* CaB₂C₂ (space group I4/mcm): a photodiode's simulation (drift-diffusion, with HSE06's gap and carriers and r²SCAN+rVV10's spectrum) η × f_3dB 0.00 GHz, quantum efficiency at a wavelength of 850 nm 0.00 %
* wurtz-stannite Ag₂CdGeS₄, temperature: 300, mass of: Ag, mass: 6.9: Boltzmann equation in r²SCAN, with Ag's mass set to 6.9 relative coherence contribution to the lattice thermal conductivity at 300 K (BTE, r2SCAN, one element's mass changed) 12.70 %, four-phonon scattering fraction for heat-carrying modes at 300 K from the Boltzmann transport equation with r2SCAN and an altered atomic mass for one element 19.5 %, phonon mean free path at 50% cumulative lattice thermal conductivity at 300 K (BTE, r2SCAN, one element's mass changed) 45.8 nm, κ_L along a at 300 K (BTE, r2SCAN, one element's mass modified) 1.95 W/m·K, b-direction κ_ph at 300 K from the Peierls–Boltzmann equation at the r²SCAN level, with one element assigned a different atomic mass 1.19 W/m·K, r²SCAN Boltzmann transport lattice thermal conductivity κ_lat along c at 300 K with an artificial mass for one element 1.76 W/m·K
* SrGa₂O₄ (space group P6₃): r²SCANh theoretical VBM–CBM gap 4.49 eV; vs observed: SrGa2O4 (phase not stated): optical gap = 4.7 eV (optical absorption)
* Mn₁₂Ge₅ (space group R32), (11-23) slab: DFT (r2SCAN) E_surf 1.43 J/m2